Computed values

crystal & space group & theory & magnetic moment per atom [μB/atom] \\
\hline
GeHf & Pnma & r²SCAN+rVV10 & 0.00 \\
HfTe & P4/nmm & optB86b-vdW & 0.00 \\